Calculated properties

MnAl2 (space group P6/mmm) was studied in r²SCAN (remark: not the ground state), where its mean atomic volume equals 15.1 A^3/atom.
Within HSE06, rhombohedral scandium aluminum nitride (ScAlN2) (space group R-3m) (-2.4% strain applied along the [11-20] axis) is found to have a calculated energy band gap of 1.86 eV.